First-principles data

Crystal & Case & Functional & Remark & Log10 of the net rate per site in s⁻¹, ignoring competing reactions (150 °C) & Log10 of the net rate per site in s⁻¹, ignoring competing reactions (250 °C) & Log10 of the net rate per site in s⁻¹, ignoring competing reactions (350 °C) \\
\hline
amorphous Si3N4 surface with 4.3 NH2 nm⁻² and 4.3 NH nm⁻² & reaction [C7H5O2]* + Ru(EtCp)2 → EtCp* + [C7H5O2]Ru(EtCp) (Ru(EtCp)2 = bis(ethylcyclopentadienyl)ruthenium) at a full inhibitor layer of benzoic acid (bound by PhCOOH + NH2* → C7H5O2* + NH3; 4.3 per nm²), 1.16 nm² cell, gas at 10 Pa & transition-state theory on r2SCAN+rVV10 & not checked against measurements; from a constrained structure, not a true saddle; its edge-sharing tetrahedra may be unusually reactive; one patch of a glass that a learned potential made; the final products' energy is unknown; the slab has a lower form; with estimated vibrations & -121.6 & -98.6 & -83.0 \\
clean (0001) surface of ruthenium & reaction HfCpCl3 → C5H4Cl3Hf* + H* (by C-H scission; HfCpCl3 = trichloro(cyclopentadienyl)hafnium) at a full inhibitor layer of (dimethylamino)trimethylsilane (bound by SiMe3(NMe2) → SiC5H14N* + ½ H2; 1.9 per nm²), 1.57 nm² cell, gas at 10 Pa & transition-state theory on rev-vdW-DF2//r2SCAN+rVV10 & not checked against measurements; from a constrained structure, not a true saddle; the inhibitors move aside, over an unknown barrier; the top may be a constrained point on the way into the layer; with estimated vibrations & -8.2 & -7.0 & -6.2 \\